Computed values

Compound, Space group, System, Method, Ionization energy [eV]
(001)-oriented Ca2B6O11 surface, P2_1/c, "outermost layer BO (out of BO2), subsurface B, O (out of BO2), O, BO, BO, CaO2, 2 O, BO, Ca, BO, BO, Ca, BO, 2 O, CaO2, BO, BO, O and BO2, from the bulk band edges", DFT-HSE06, 8.7
Zr2Ni2GaBi, I-42d, "(001) surface, ending in 2 Ni over Zr, from the bulk band edges", DFT-r2SCAN, 4.5